Computed values

1. tetragonal P42/nmc Hf₀.₅Zr₀.₅O₂ co-doped with Gd on 12.5% of cation sites and F on 6.25% of anion sites, stress-free, one quasi-random Hf14Zr14Gd4O60F4 cell: r²SCAN+rVV10 mean Bader charge of Gd 2.22 e, mean Bader charge of Hf 2.74 e, mean Bader charge of Zr 2.70 e, mean Bader charge of O -1.36 e, mean Bader charge of F -0.81 e